DFT results

r2SCAN predicts that CrRh5Zn2 in I4/mmm has an interband ε2 (0.5 eV) of 98, an interband ε2 (0.75 eV) of 81, an interband ε2 (1 eV) of 65, an interband ε2 (1.25 eV) of 59, an interband ε2 (1.5 eV) of 47 and an interband ε2 (2 eV) of 36. r2SCAN predicts that AsCu5 in P-62m has an interband ε2 (0.5 eV) of 47, an interband ε2 (0.75 eV) of 31, an interband ε2 (1 eV) of 15, an interband ε2 (1.25 eV) of 23, an interband ε2 (1.5 eV) of 38 and an interband ε2 (2 eV) of 23. r2SCAN predicts that Be17W2 in R-3m has an interband ε2 (0.5 eV) of 71, an interband ε2 (0.75 eV) of 57, an interband ε2 (1 eV) of 38, an interband ε2 (1.25 eV) of 25, an interband ε2 (1.5 eV) of 19 and an interband ε2 (2 eV) of 15. r2SCAN gives AuHf5Rh6 in Immm an interband ε2 (0.5 eV) of 53, an interband ε2 (0.75 eV) of 34, an interband ε2 (1 eV) of 26, an interband ε2 (1.25 eV) of 23, an interband ε2 (1.5 eV) of 21 and an interband ε2 (2 eV) of 15. r2SCAN gives MoTi2Zn in P4/mmm an interband ε2 (3 eV) of 22 and an interband ε2 (5 eV) of 8.1. r2SCAN gives Au2CaLa2 in P4/mbm an interband ε2 (0.5 eV) of 84, an interband ε2 (0.75 eV) of 51, an interband ε2 (1 eV) of 34, an interband ε2 (1.25 eV) of 25, an interband ε2 (1.5 eV) of 23 and an interband ε2 (2 eV) of 11. r2SCAN gives AlGaPt4Y2 in P-3m1 an interband ε2 (3 eV) of 9.0 and an interband ε2 (5 eV) of 6.8. r2SCAN gives Ga8IrSc2 in P4/mmm an interband ε2 (0.5 eV) of 47, an interband ε2 (0.75 eV) of 39, an interband ε2 (1 eV) of 33, an interband ε2 (1.25 eV) of 37, an interband ε2 (1.5 eV) of 30 and an interband ε2 (2 eV) of 29.